{"compound": "SrEuMg₄Sb₄", "space_group": "P2/m", "method": "PBEsol", "mean Eu-site bond distance (CN = 6) [angstrom]": 3.295}